{"formula": "CaIrO3-type MgGeO3(131) surface", "xc": "DFT (r2SCAN)", "E_surf [J m-2]": 1.24}